Calculated properties

monoclinic W₂TaS₄ [No. 12] by PET-OMat-S (machine-learned potential) (remark: without LO-TO splitting) => maximum zone-center phonon frequency (no LO-TO splitting) 393 cm⁻¹
tetragonal Hg₄CsP₂As [No. 123] by DFT (PBEsol) (remark: without LO-TO splitting) => maximum zone-center phonon frequency (no LO-TO splitting) 188 cm⁻¹
tetragonal ZrLu₂Mg₂ [No. 139] by DFT (PBEsol) (remark: without LO-TO splitting) => maximum zone-center phonon frequency (no LO-TO splitting) 232 cm⁻¹
CaLaZnNbO6 [P1] by DFT (PBEsol) (remark: without LO-TO splitting) => maximum zone-center phonon frequency (no LO-TO splitting) 755 cm⁻¹